First-principles data

formula	theory	remark	result
Al$_{0.25}$Ga$_{0.75}$As$_{0.25}$P$_{0.75}$/GaP$_{0.75}$As$_{0.25}$ heterojunction, coherently strained to (110)-oriented GaAs	HSE06 + spin-orbit coupling	-	conduction band step from Al0.25Ga0.75As0.25P0.75 to GaP0.75As0.25 -0.076 eV; valence band step from GaP0.75As0.25 to Al0.25Ga0.75As0.25P0.75 -0.139 eV; calculated bandgap of Al$_{0.25}$Ga$_{0.75}$As$_{0.25}$P$_{0.75}$ 1.919 eV; calculated bandgap of GaP0.75As0.25 1.704 eV
AgSbO$_{3}$/KSb$_{0.5}$Ta$_{0.5}$O$_{3}$ heterojunction, coherently strained to (001)-oriented AgSbO$_{3}$	a dielectric-dependent hybrid + spin-orbit coupling	this method failed a lab check: barrier for electrons	conduction band step from AgSbO3 to KSb0.5Ta0.5O3 3.209 eV
Ca$_{0.5}$Ba$_{0.5}$TiO$_{3}$/KTaO$_{3}$ heterojunction, coherently strained to (001)-oriented KTaO$_{3}$	a dielectric-dependent hybrid + spin-orbit coupling	this method failed a lab check: barrier for electrons	conduction band step from Ca0.5Ba0.5TiO3 to KTaO3 0.166 eV
InAs0.625Sb0.375/In0.0625Ga0.9375Sb on GaSb(001)	HSE06 + spin-orbit coupling	a layer has next to no gap	conduction band step from InAs$_{0.625}$Sb$_{0.375}$ to In$_{0.0625}$Ga$_{0.9375}$Sb 0.679 eV; valence band step from In$_{0.0625}$Ga$_{0.9375}$Sb to InAs$_{0.625}$Sb$_{0.375}$ -0.201 eV; calculated bandgap of InAs$_{0.625}$Sb$_{0.375}$ 0.022 eV; calculated bandgap of In$_{0.0625}$Ga$_{0.9375}$Sb 0.499 eV
Al$_{0.3125}$In$_{0.6875}$P/Ga$_{0.8125}$In$_{0.1875}$As heterojunction, coherently strained to (001)-oriented GaAs	HSE06 + spin-orbit coupling	-	conduction band step from Al0.3125In0.6875P to Ga0.8125In0.1875As -0.478 eV; valence band step from Ga0.8125In0.1875As to Al0.3125In0.6875P -0.625 eV; calculated bandgap of Al0.3125In0.6875P 2.137 eV; calculated bandgap of Ga0.8125In0.1875As 1.035 eV
Cd$_{0.3125}$Zn$_{0.6875}$Se/MgS heterojunction, coherently strained to (001)-oriented Hg$_{0.125}$Zn$_{0.875}$Se	HSE06 + spin-orbit coupling	-	conduction band step from Cd0.3125Zn0.6875Se to MgS 0.913 eV; valence band step from MgS to Cd0.3125Zn0.6875Se 1.648 eV; calculated bandgap of Cd0.3125Zn0.6875Se 1.902 eV; calculated bandgap of MgS 4.462 eV
GaP$_{0.125}$As$_{0.875}$/Al$_{0.375}$Ga$_{0.625}$As$_{0.5}$P$_{0.5}$ heterojunction, coherently strained to (001)-oriented GaAs	HSE06 + spin-orbit coupling	-	conduction band step from GaP0.125As0.875 to Al0.375Ga0.625As0.5P0.5 0.117 eV; valence band step from Al0.375Ga0.625As0.5P0.5 to GaP0.125As0.875 0.339 eV; calculated bandgap of GaP0.125As0.875 1.401 eV; calculated bandgap of Al$_{0.375}$Ga$_{0.625}$As$_{0.5}$P$_{0.5}$ 1.857 eV
β-Al0.75Ga1.25O3/β-Al1.25In0.25Ga0.5O3 on β-Al0.75Ga1.25O3(−201)	a dielectric-dependent hybrid + spin-orbit coupling	-	conduction band step from β-Al$_{0.75}$Ga$_{1.25}$O$_{3}$ to β-Al$_{1.25}$In$_{0.25}$Ga$_{0.5}$O$_{3}$ 0.154 eV; calculated bandgap of β-Al$_{0.75}$Ga$_{1.25}$O$_{3}$ 5.946 eV; calculated bandgap of β-Al$_{1.25}$In$_{0.25}$Ga$_{0.5}$O$_{3}$ 6.052 eV
AlP$_{0.8125}$As$_{0.1875}$/GaP heterojunction, coherently strained to (110)-oriented GaP	HSE06 + spin-orbit coupling	-	conduction band step from AlP0.8125As0.1875 to GaP 0.619 eV; valence band step from GaP to AlP0.8125As0.1875 -0.396 eV; calculated bandgap of AlP0.8125As0.1875 1.995 eV; calculated bandgap of GaP 2.218 eV
Ge0.75Si0.25/Si0.125Ge0.84375Sn0.03125 heterojunction, coherently strained to (001)-oriented Ge0.75Si0.25	HSE06 + spin-orbit coupling	-	conduction band step from Ge0.75Si0.25 to Si0.125Ge0.84375Sn0.03125 0.045 eV; valence band step from Si0.125Ge0.84375Sn0.03125 to Ge0.75Si0.25 -0.202 eV; calculated bandgap of Ge0.75Si0.25 0.925 eV; calculated bandgap of Si$_{0.125}$Ge$_{0.84375}$Sn$_{0.03125}$ 0.768 eV
KNb$_{0.25}$Ta$_{0.75}$O$_{3}$/NaNbO$_{3}$ heterojunction, coherently strained to (001)-oriented SrTiO$_{3}$	a dielectric-dependent hybrid + spin-orbit coupling	this method failed a lab check: barrier for electrons	conduction band step from KNb0.25Ta0.75O3 to NaNbO3 -0.007 eV
In0.8125Al0.1875As0.875Sb0.125/AlAs0.4375Sb0.5625 on InP(001)	HSE06 + spin-orbit coupling	-	conduction band step from In$_{0.8125}$Al$_{0.1875}$As$_{0.875}$Sb$_{0.125}$ to AlAs$_{0.4375}$Sb$_{0.5625}$ 0.847 eV; valence band step from AlAs$_{0.4375}$Sb$_{0.5625}$ to In$_{0.8125}$Al$_{0.1875}$As$_{0.875}$Sb$_{0.125}$ 0.107 eV; calculated bandgap of In$_{0.8125}$Al$_{0.1875}$As$_{0.875}$Sb$_{0.125}$ 0.525 eV; calculated bandgap of AlAs$_{0.4375}$Sb$_{0.5625}$ 1.480 eV
AlP/Ga0.25Al0.75P heterojunction, coherently strained to (001)-oriented Ga0.25Al0.75P	HSE06 + spin-orbit coupling	-	conduction band step from AlP to Ga0.25Al0.75P 0.145 eV; valence band step from Ga0.25Al0.75P to AlP -0.142 eV; calculated bandgap of AlP 2.239 eV; calculated bandgap of Ga0.25Al0.75P 2.242 eV
PbTiO$_{3}$/KTaO$_{3}$ heterojunction, coherently strained to (001)-oriented SrTiO$_{3}$	a dielectric-dependent hybrid + spin-orbit coupling	this method failed a lab check: barrier for electrons	conduction band step from PbTiO$_{3}$ to KTaO$_{3}$ 0.133 eV
Ga0.6875Al0.3125As/Ga0.625In0.375P heterojunction, coherently strained to (001)-oriented Ga0.6875Al0.3125As	HSE06 + spin-orbit coupling	-	conduction band step from Ga0.6875Al0.3125As to Ga0.625In0.375P -0.033 eV; valence band step from Ga0.625In0.375P to Ga0.6875Al0.3125As 0.260 eV; calculated bandgap of Ga0.6875Al0.3125As 1.713 eV; calculated bandgap of Ga0.625In0.375P 1.940 eV
β-Al1.25In0.25Ga0.5O3/β-Al1.25Ga0.75O3 on β-Al1.25Ga0.75O3(001)	a dielectric-dependent hybrid + spin-orbit coupling	-	conduction band step from β-Al$_{1.25}$In$_{0.25}$Ga$_{0.5}$O$_{3}$ to β-Al$_{1.25}$Ga$_{0.75}$O$_{3}$ 0.562 eV; calculated bandgap of β-Al$_{1.25}$In$_{0.25}$Ga$_{0.5}$O$_{3}$ 6.085 eV; calculated bandgap of β-Al$_{1.25}$Ga$_{0.75}$O$_{3}$ 6.701 eV
β-AlGaO$_{3}$/β-In$_{0.5}$Al$_{0.5}$GaO$_{3}$ heterojunction, coherently strained to (001)-oriented β-Ga$_{2}$O$_{3}$	a dielectric-dependent hybrid + spin-orbit coupling	-	conduction band step from β-AlGaO3 to β-In0.5Al0.5GaO3 -0.924 eV; calculated bandgap of β-AlGaO$_{3}$ 6.044 eV; calculated bandgap of β-In0.5Al0.5GaO3 4.815 eV
Al$_{0.0625}$Ga$_{0.9375}$As$_{0.5625}$Sb$_{0.4375}$/Al$_{0.3125}$Ga$_{0.6875}$As$_{0.25}$Sb$_{0.75}$ heterojunction, coherently strained to (001)-oriented InP	HSE06 + spin-orbit coupling	-	conduction band step from Al$_{0.0625}$Ga$_{0.9375}$As$_{0.5625}$Sb$_{0.4375}$ to Al$_{0.3125}$Ga$_{0.6875}$As$_{0.25}$Sb$_{0.75}$ 0.469 eV; valence band step from Al$_{0.3125}$Ga$_{0.6875}$As$_{0.25}$Sb$_{0.75}$ to Al$_{0.0625}$Ga$_{0.9375}$As$_{0.5625}$Sb$_{0.4375}$ -0.162 eV; calculated bandgap of Al$_{0.0625}$Ga$_{0.9375}$As$_{0.5625}$Sb$_{0.4375}$ 0.764 eV; calculated bandgap of Al$_{0.3125}$Ga$_{0.6875}$As$_{0.25}$Sb$_{0.75}$ 1.070 eV
Ca0.5Sr0.5HfO3/LaIn0.5Sc0.5O3 heterojunction, coherently strained to (001)-oriented Ca0.5Sr0.5HfO3	a dielectric-dependent hybrid + spin-orbit coupling	this method failed a lab check: barrier for electrons	conduction band step from Ca0.5Sr0.5HfO3 to LaIn0.5Sc0.5O3 0.560 eV
In0.9375Ga0.0625As0.5P0.4375Sb0.0625/InAs on InAs(001)	HSE06 + spin-orbit coupling	-	conduction band step from In$_{0.9375}$Ga$_{0.0625}$As$_{0.5}$P$_{0.4375}$Sb$_{0.0625}$ to InAs -0.163 eV; valence band step from InAs to In$_{0.9375}$Ga$_{0.0625}$As$_{0.5}$P$_{0.4375}$Sb$_{0.0625}$ -0.002 eV; calculated bandgap of In$_{0.9375}$Ga$_{0.0625}$As$_{0.5}$P$_{0.4375}$Sb$_{0.0625}$ 0.465 eV; calculated bandgap of InAs 0.300 eV
In0.0625Al0.9375As0.8125P0.1875/In0.125Al0.875As on GaAs(001)	HSE06 + spin-orbit coupling	-	conduction band step from In$_{0.0625}$Al$_{0.9375}$As$_{0.8125}$P$_{0.1875}$ to In$_{0.125}$Al$_{0.875}$As 0.056 eV; valence band step from In$_{0.125}$Al$_{0.875}$As to In$_{0.0625}$Al$_{0.9375}$As$_{0.8125}$P$_{0.1875}$ -0.171 eV; calculated bandgap of In$_{0.0625}$Al$_{0.9375}$As$_{0.8125}$P$_{0.1875}$ 1.985 eV; calculated bandgap of In$_{0.125}$Al$_{0.875}$As 1.869 eV
In$_{0.875}$Al$_{0.125}$As$_{0.6875}$P$_{0.3125}$/InP$_{0.375}$As$_{0.625}$ heterojunction, coherently strained to (001)-oriented GaSb	HSE06 + spin-orbit coupling	-	conduction band step from In0.875Al0.125As0.6875P0.3125 to InP0.375As0.625 -0.130 eV; valence band step from InP0.375As0.625 to In0.875Al0.125As0.6875P0.3125 0.009 eV; calculated bandgap of In$_{0.875}$Al$_{0.125}$As$_{0.6875}$P$_{0.3125}$ 0.639 eV; calculated bandgap of InP0.375As0.625 0.517 eV
Ge0.25Si0.75/Ge0.0625Si0.9375 heterojunction, coherently strained to (001)-oriented Ge0.25Si0.75	HSE06 + spin-orbit coupling	-	conduction band step from Ge0.25Si0.75 to Ge0.0625Si0.9375 -0.156 eV; valence band step from Ge0.0625Si0.9375 to Ge0.25Si0.75 0.113 eV; calculated bandgap of Ge0.25Si0.75 1.020 eV; calculated bandgap of Ge0.0625Si0.9375 0.978 eV
Ge/Ge$_{0.65625}$Si$_{0.34375}$ heterojunction, coherently strained to (110)-oriented Ge	HSE06 + spin-orbit coupling	-	conduction band step from Ge to Ge0.65625Si0.34375 -0.037 eV; valence band step from Ge0.65625Si0.34375 to Ge 0.223 eV; calculated bandgap of Ge 0.716 eV; calculated bandgap of Ge0.65625Si0.34375 0.902 eV